Compound & Symmetry & Case & Functional & Remark & Result \\
\hline
(01-12) surface of α-AlF3 at its hexacoordinate site & - & reaction Al* + 3 F* + 2 Zn(C2H5)2(g) → Al vacancy + AlF(C2H5)2(g) + 2 ZnF(C2H5)(g) at a top Al atom (originally bonded to 6 F), 1.92 nm² surface cell & rev-vdW-DF2//r²SCAN+rVV10 & r2SCAN+rVV10 missed its lab check on which materials etch & ΔE_rxn per atom removed (overall reaction) 6.09 eV \\
lone F ad-atom on Pd(100) & - & - & transition-state theory on RPBE with PBEsol's prefactor & the same calculation in r2SCAN+rVV10 missed its lab check on barriers; the slab's magnetism may be an artefact; only a scale, as the barrier is under 3 kT & hop frequency per pathway in the easiest direction at 250 °C 5.1e+11 s⁻¹; hop frequency per pathway in the easiest direction at 400 °C 8.7e+11 s⁻¹ \\
InAl3P4 & P-43m & Sn on P's site, an ordered alloy & HSE & a charge may not be stable; not checked against measurements & q_max (stable charge states) 2 e \\
amorphous Si40O40N18C10H14 cell representing SiOCN with 11 at.% H & - & reaction Si-O + CH3OH → Si-OCH3 + H-O of one molecule with one Si-O bond, transition state of attack on Si bonded to 2 O and 2 C at one representative 1.64 Å bond, displacing O bonded to 2 Si at 120° to that bond & r²SCAN+rVV10 & the glass is a bond-switching model; other bonds change too; the attacked bond doesn't fully break & imaginary normal-mode frequency with the remainder of the glass matrix immobilized 276 cm⁻¹; internuclear distance r between the attacked silicon and the leaving oxygen 1.77 Å; distance from the molecule-derived O to the attacked Si site 2.47 Å; separation between the incoming molecule's O and the transferred H 1.62 Å; distance between the leaving-group oxygen and the transferring hydrogen 1.01 Å \\
Ru(0001) covered by a quarter monolayer of hcp-hollow O in a (2×2) structure & - & band of the C-H stretch of CH3 bonded to C (the lower in wavenumber of 2 such; one mode per cell) at the reacting site after the step ZnEt2 → ZnEt* + Et*, cell area 1.0 nm² & rev-vdW-DF2 & such values missed their lab check in r2SCAN+rVV10; the product may have lower forms & vibrational frequency in the harmonic approximation 2549 cm⁻¹ \\
Ge–Ge bond scission in Ge(GeH3)3-GeH3 (Ge cluster model) by aqueous OH⁻ in the presence of N(CH3)4⁺ & - & with 3 extra waters treated explicitly, 1 mol L⁻¹ preassembled etchant, direct pathway involving no adduct & ωB97M-V/SMD//B3LYP-D4 & this method missed its lab check; ωB97M-V's barriers for Ge and SiGe are far above those from measured etch rates & Δ‡G at 25 °C (greatest increase from the reactants or any preceding local minimum) 110.1 kJ mol⁻¹; log10 of the Eyring rate constant per bond (s⁻¹) at 25 °C and 1 M preassociated etchant -6.5 \\
bare Ta(110) & - & reaction ZnEt* → Zn* + Et* (further dissociation; following ZnEt2 → ZnEt* + Et*; the grafted Zn is bonded to three Ta of the surface), 1.23 nm² cell & r²SCAN+rVV10 & - & q_Bader of the reacting Ta atom at the TS 0.31 e; q_Bader of the reacting Zn atom at the TS -0.09 e; q_Bader of the reacting C atom at the TS -0.48 e \\
the aqueous equilibrium [Zr(C2H3O2)2(OH)2(H2O)] ⇌ [Zr(C2H3O2)2(OH)3]⁻ + H⁺ & - & ligand, in any protonation state: acetate & ωB97M-V/SMD//B3LYP-D4 with no outer waters and a literature proton hydration energy & this method missed its lab check; the method's mean absolute error on like measurements is 4.1 log units & acid dissociation exponent at 25 °C 4.6; standard Gibbs free energy of reaction at 25 °C 26.5 kJ mol⁻¹ \\
surface reaction MoO2I2_ads → MoO2I_ads + I_ads on Mo(110) with 10.7 × 10¹⁴ cm⁻² of preadsorbed CO & - & surface cell area 1.12 nm² & rev-vdW-DF2 & this method missed its lab check on clean surfaces' barriers; the layer rearranges into a higher form than its reference, and a lower one may exist; the barrier may be too high, as the path starts above the reactants' lowest state; the saddle has no imaginary mode on a rigid slab & forward activation barrier from the adsorbed reactant 1.37 eV \\
one Nb atom on suspended single-layer 1T-PtSe2 with a closest-spaced pair of V_Se, one per face & - & - & rev-vdW-DF2 on r²SCAN+rVV10 geometries & the same calculation in r2SCAN+rVV10 missed its lab check; may not be converged; a lower state that displaces an atom of the sheet isn't counted & E_sheet + E_free atom − E_sheet+atom at the most stable site 7.26 eV \\
rutile SnO2 & P42/mnm & Bi on Sn's site, in its lowest form at each charge & r²SCAN & not checked against measurements & lowest diagonal component of the elastic dipole tensor in its principal axes, for charge state -1 and a Fermi level at the valence band edge (positive if it swells the crystal) 14.9 eV; middle eigenvalue of the elastic dipole tensor, charge state -1, E_F at the valence band maximum (positive for lattice expansion) 22.1 eV; highest elastic dipole principal value for the defect with charge -1, Fermi level at the top of the valence band (expansion positive) 24.8 eV \\
ScBr3/Al3Sc(111) adsorption system (Al/Sc-terminated, 16.4 Al/nm² preadsorbed) & - & surface cell area 1.16 nm² & RPBE//rev-vdW-DF2 & the same calculation in rev-vdW-DF2 missed its lab check on clean surfaces; the surface itself rearranges & E_ads (negative if bound) -1.84 eV; adsorption energy penalty vs. the clean surface (positive = weaker binding) 0.13 eV \\
SiO2(101) (α-cristobalite, 4.9 single silanols/nm²) & - & band of the O-H stretch of OH bonded to Hf (the 3rd highest in wavenumber of 3 such; one mode per cell) at the reacting site before the step Hf-O-H* + InMe3 → Hf-O-InMe2* + CH4 (earlier: HfCl4 binds at O-H and loses Cl as HCl, then H2O replaces the grafted group's Cl with OH, releasing HCl (three times)), cell area 1.6 nm² & GGA-PBEsol & - & average bond length for the stretching mode 0.973 Å \\
hexagonal SiC & P63mc & wurtzite, (10-10)[-12-10] shear, all other stress components relaxed & r²SCAN & not checked against measurements & engineering shear strain at peak shear stress 28 % \\
solid Co(C10H16BN4)2 (C10H16BN4 has SMILES Cc1cc(C)n([BH2-]n2nc(C)cc2C)n1) & - & P21/c molecular crystal with 4 formula units in the primitive unit cell & r²SCAN-D4//rev-vdW-DF2 & the same calculation in rev-vdW-DF2 missed its lab check on differences between like compounds & sublimation energy at 0 K without ZPE 159.3 kJ mol⁻¹; subl. enthalpy (298 K, ΔE_static − 2RT approximation) 154.4 kJ mol⁻¹; D4 vdW part of the vibrationless sublimation energy 104.6 kJ mol⁻¹ \\
anatase (TiO2) & - & Al-N pair (AlTi–NO), charge +1, spin 1/2, about Cs symmetry, nucleus: N with 1 O at 1.33 Å, 1 Al at 1.88 Å and 1 Ti at 1.95 Å, part of the defect and with the most spin & HSE & - & site-projected net spin of p character (PAW sphere) 0.432 electrons \\
shorted Zn0.67Mg0.33O thin-film capacitor (wurtzite structure, (0001) orientation) with ZrB2(0001) electrodes terminated by zirconium & - & 8 cation layers, ordered alloy with the minority cation in zigzag chains, AlB2-structure ZrB2 electrodes strained to the film's in-plane lattice, single domain & LDA on r²SCAN+rVV10 geometries & the same calculation in HSE06 missed its lab check; an interface reacted; sensitive to the k-mesh; carriers spilled into the film in r2SCAN+rVV10, so barriers and fields reflect a pinned band edge, not the interface & φ_Bn at the interface where P points from the electrode into the film -0.81 eV; n-type Schottky barrier with polarisation pointing towards the interface -0.10 eV; hole Schottky barrier height with polarization pointing away from the interface 2.44 eV; Schottky barrier for holes Φ_Bp (P toward the contact) 1.73 eV \\
Li/Nb co-doped zinc-blende GaN (4.17% Li and 4.17% Nb, as fractions of cation sites) & - & no applied stress, one SQS realization with cell contents Ga44Li2Nb2N48 & r²SCAN+rVV10 & - & Q_Bader(Ga), mean 1.65 e; Q_Bader(Nb), mean 2.36 e; Q_Bader(Li), mean 0.87 e; Q_Bader(N), mean -1.65 e \\
amorphous In-Ga oxide (In:Ga = 1:2) & - & Ga atom (neighbours O at 1.83, 1.89, 1.94 and 1.99 Å; nearest metal Ga at 2.91 Å; 1.65 Å from the defect) at an O vacancy (charge +1; the missing O was bonded to 3 Ga; nearest metals Ga at 1.6 Å, Ga at 1.8 Å, Ga at 2.1 Å, In at 3.1 Å and Ga at 3.6 Å) & r²SCAN & a learned potential made the glass; it may ionize in a larger cell; this form is never the stable one in HSE06 & site-projected s spin magnetisation (PAW sphere) 0.039 electrons; spin-up minus spin-down p occupancy of the atom's PAW sphere 0.044 electrons; d contribution to the atomic spin moment inside the PAW sphere 0.016 electrons \\
zinc-blende GaAs & F-43m & C on As's site next to Ga on As's site, charge 0, spin 1/2, about Cs symmetry, nucleus: As with 4 Ga at 2.45 to 2.47 Å, 4.02 Å from the atom with the most spin, mean of 2 alike & r²SCAN on HSE06 geometries & probably depends on the cell's size; the sign means little, as η is near 1 & arsenic-75 quadrupolar coupling constant C_Q 16.6 MHz \\
SnF4(001) facet & - & reaction Sn(NH2)* + F* + NH3(g) → Sn(NH2)2* + HF(g) at a top Sn atom (originally bonded to 6 F), 1.65 nm² surface cell & RPBE//r²SCAN+rVV10 & not checked against measurements & ligand uptake energy (negative = exothermic) -0.23 eV \\
2H-WSe2 & - & O-H pair (O_Se–H_i), 2H polytype, at the measured lattice, charge +1, C3v symmetry, local vibrational mode: the 4th highest of 4, 2-fold degenerate & r²SCAN & - & vibrational frequency in the harmonic approximation 400 cm⁻¹; harmonic LVM frequency ω after D-for-H substitution at the defect 374 cm⁻¹; harmonic LVM frequency with the defect's ¹⁶O replaced by ¹⁸O 381 cm⁻¹ \\
the transition state of the gas-phase insertion YCl3 + SiF2 → Y(SiClF2)Cl2 & - & singlet path & ωB97X-D3(BJ) & - & breaking Y–Cl bond length 3.32 Å; order of the breaking yttrium-chlorine bond from Mayer analysis 0.14; incipient Y–Si bond distance 2.74 Å; Mayer bond order (MBO) of the Y–Si bond being formed 0.57; incipient Si–Cl bond distance 2.10 Å; Mayer bond order (MBO) of the Si–Cl bond being formed 1.07 \\
GeTe & R3m & polar rhombohedral structure, in compression along [10-10], other stresses relaxed & r²SCAN & past the first instability in r2SCAN & strain energy at 20% compressive strain 198.6 meV/atom; strain energy at 21% compressive strain 218.6 meV/atom; strain energy at 21.7% compressive strain 232.2 meV/atom; strain energy at 22% compressive strain 238.9 meV/atom; strain energy at 22.5% compressive strain 248.8 meV/atom; strain energy at 23% compressive strain 258.5 meV/atom \\
Al(CH3CH(CH2)CH3)3 adsorbed on Al/Cu-terminated θ-CuAl2(101) & - & - & detailed balance with unit sticking on r²SCAN+rVV10//rev-vdW-DF2 & the same calculation in rev-vdW-DF2 missed its lab check on binding energies; some starts fell apart, so it may be short-lived & log10 of the thermal desorption rate constant k_des in s⁻¹ at 200 °C 6.1; log10 of the thermal desorption rate constant k_des in s⁻¹ at 300 °C 8.1; log10 of the thermal desorption rate constant k_des in s⁻¹ at 400 °C 9.5 \\
V_O near the a-La2O3/a-SiO2 interface & - & in the amorphous La2O3, 1.8 Å away from interface 1 & HISS & one site in one model; a metastable level in HSE06; the glass itself may hold the carrier; a nearby site is lower; a lower state of another sort isn't counted; the same calculation in HSE06 missed its lab check & (+1/0) charge transition level above the VBM of amorphous La2O3 4.72 eV \\
wurtzite GaN & P63mc & Ag on Ga's site, charge 0, spin 1, about Cs symmetry, nucleus: Ga with 4 N at 1.92 to 1.96 Å, 3.86 Å from the atom with the most spin, mean of 2 alike & HSE & - & ⁶⁹Ga quadrupole coupling constant 5.67 MHz; η 0.75; local spin population from Voronoi analysis 0.003 electrons; l = 0 projected spin population in the atom's PAW sphere -0.001 electrons; integrated d spin density inside the atomic PAW sphere 0.004 electrons \\
amorphous form of Ga2O3 & - & Ga atom (bonded to 4 O; 3.17 Å from the defect) at an O vacancy (charge 0; the missing O was bonded to 3 Ga; nearest metals Ga at 1.5 Å, Ga at 1.6 Å, Ga at 2.1 Å, Ga at 3.2 Å and Ga at 3.4 Å) & HSE06 on r²SCAN geometries & such values missed their lab check; a learned potential made the glass & NQCC C_Q for Ga-71 27.3 MHz \\
a Ge vacancy near the interface of Al2O3 on Ge(001) & - & 3.3 Å into the Ge from interface 1, the upper (001) face of Ge against Al2O3, at a site bonded to 4 Ge & HSE & one site in one model; one charge is only metastable; not converged with the cell's size; this method missed its lab check & -2/-3 trap level above the germanium valence band edge 0.72 eV; energy from the -2/-3 defect level up to the conduction band minimum of germanium -0.05 eV; (-2/-3) charge transition level above the VBM of amorphous Al2O3 3.00 eV; depth of the (-2/-3) defect level below the conduction band edge of amorphous Al2O3 2.44 eV; -3/-4 trap level above the germanium valence band edge 0.99 eV; energy from the -3/-4 defect level up to the conduction band minimum of germanium -0.32 eV \\
amorphous ternary oxide containing indium and gallium in a mole ratio of 1 to 1 & - & Ga atom (with a share of the trapped electrons; neighbours O at 1.89, 1.91 and 1.93 Å; nearest metal Ga at 2.58 Å; 1.56 Å from the defect) at an O vacancy holding one H (charge -1; as H on metal; the missing O was bonded to 1 In and 2 Ga; nearest metals Ga at 1.6 Å, Ga at 1.6 Å, In at 2.3 Å, In at 3.4 Å and Ga at 3.6 Å) & HSE06 on r²SCAN geometries & such values missed their lab check; a learned potential made the glass; metals trap two of the electrons, and in HSE06 such forms are almost never as stable as charge +1 & NQCC C_Q for Ga-71 26.1 MHz; quadrupole asymmetry parameter η 0.59 \\
Zn_Zr defect 4.6 Å beneath the Si-terminated (021) surface of ZrSi2 & - & cell axes ordered c < a < b, Zn displaced from the lattice site after relaxation & r²SCAN+rVV10 on rescaled rev-vdW-DF2 geometries & the same calculation in rev-vdW-DF2 missed its lab check on pure metals & substitution energy E_sub (Zn on the Zr site, elemental solid reference states) 4.26 eV \\
interstitial H near the interface of amorphous Al2O3 on amorphous SiO2 & - & 2.6 Å into the amorphous Al2O3 from interface 1, bonded to 1 O at charge +1, bonded to 2 Al at charge -1 & r²SCAN & one site in one model; includes a wider rearrangement of the stack; the H stays a proton, with its electrons on the stack's own atoms; its depth differs with its charge; the same calculation in HSE06 missed its lab check & disproportionation energy U_eff for 2 D^q → D^(q+1) + D^(q−1), q = 0 -2.72 eV \\